| Formula | Symmetry | System | Method | Remark | Result |
|---|---|---|---|---|---|
| HgTeSe2 | - | As_Se center in a sheet, 1-in-24 replacement | r2SCAN+D3(BJ)-ATM | - | net spin magnetization integrated over the cell 1 μ_B; max. atomic spin moment ms 0.099 μ_B |
| MgNiZn11 | P-1 | Co_Zn center (next to 10 Zn), 1-in-22 replacement | r2SCAN meta-GGA | - | a 4.965 Å; unit cell dimension b 6.583 Å; c lattice constant 6.596 Å; mean distance between the dopant and its 10 nearest neighbours 2.510 Å; volume change per atom -1.975 % |
| tetratantalum hafnium pentacarbide (HfTa4C5) | I4/m | (100)-oriented surface, slab thickness = 10.6 Å | r2SCAN meta-GGA | - | DOS within ~0.2 eV of EF 0.326 states/eV per atom |
| CdHgSSe | Pmn21 | neutral S-on-Se antisite, 32-atom cell, from the pure elements | DFT (PBEsol) | - | formation energy -0.11 eV |
| Rh5Zn | - | (101)-cut slab, approximately 10 Å thick, {331} in cubic notation, with iridium replacing the outermost rhodium | HSE06 hybrid DFT | - | DOS within ~0.2 eV of EF 0.799 states/eV per atom |
| La5Lu3Si8O28 | P1 | - | AM05 | doubtful: it includes the strain energy of another functional's geometry | E_mix (ref. Lu2Si2O7 and La2Si2O7, both P43212) 17.89 meV/atom |
| barium zinc oxide (BaZnO2) | Pnma | - | r2SCAN meta-GGA | - | calculated minimum vertical band gap 2.967 eV |
| Ta4FeP | P4/mcc | Ni_Fe center, 1-in-4 replacement | r2SCAN meta-GGA | - | substitutional energy -0.92 eV |
| Sr2Rh3CuGa4 | P-4m2 | - | vdW-DF-cx | - | DOS within ~0.4 eV of EF 0.517 states/eV per atom |
| CaPtAs | P-6m2 | neutral Ca vacancy (site 2 of 2), 36-atom cell, from the pure elements | DFT (PBEsol) | doubtful | formation energy 4.09 eV |
| Fr2ZnTe2 | C2/c | As_Te center, 1-in-12 replacement | r2SCAN+D3(BJ)-ATM | - | substitutional energy 1.94 eV |
| (11-20)-oriented CdHgS2 surface | R3m | slab thickness = 6.2 Å | DFT (PBEsol) | - | valence band maximum below the vacuum level 5.69 eV |
| BaMg6Ga4 | P-6m2 | V_Ga[0] center (8-fold site), periodic cell with 33 atoms | HSE06 hybrid DFT | - | DOS within ~0.4 eV of EF 0.282 states/eV per atom |
| AgPd4Sn | R3 | - | r2SCAN meta-GGA | - | mean atomic volume 16.0 Å^3/atom |
| (100)-oriented SrPdAuSi2 surface | I-4m2 | slab thickness = 6.5 Å | DFT (PBEsol) | - | DOS within ~0.2 eV of EF 0.662 states/eV per atom |
| Ti2Mo3 | C2/m | - | r2SCAN meta-GGA | - | mean atomic volume 15.9 Å^3/atom |
| (100)-oriented CaYAgS3 surface | P2_1/m | slab thickness = 14.6 Å | HSE06 hybrid DFT | - | calculated bandgap 1.84 eV |
| PdAuBi6 | R-3 | - | DFT-LDA | - | DOS within ~0.2 eV of EF 0.522 states/eV per atom |
| (0001)-oriented Pt3Pd2Zn4 surface | P-3m1 | slab thickness = 8.0 Å | BLYP | doubtful: it includes the strain energy of another functional's geometry | specific surface energy 1.04 J m⁻² |
| (110)-oriented Ir5CuAl4 surface | P4/mmm | slab thickness = 8.4 Å | HSE06 hybrid DFT | - | work function Φ 5.07 eV |
| Ag2SnAsSe4 | P1 | Se_i[0] center, periodic cell with 32 atoms | r2SCAN+rVV10 | doubtful: the cells may differ in a second way, such as a distortion that only some of them made, so their differences needn't come from the stated change | DOS within ~0.4 eV of EF 0.274 states/eV per atom |
| SrSi7P10 | P1 | - | DFT (PBEsol) | - | calculated width of the largest electronic gap close to EF 0.548 eV; calculated gap between the highest occupied and lowest unoccupied levels 0.548 eV |
| A15 Nb3Te | - | Mg_Nb center, 1-in-24 replacement | HSE06 hybrid DFT | - | substitutional energy 1.80 eV |
| UAg2Tl2Se4 | C2/m | - | r2SCAN meta-GGA | - | magnetization M 0.22 Bohr magnetons per atom |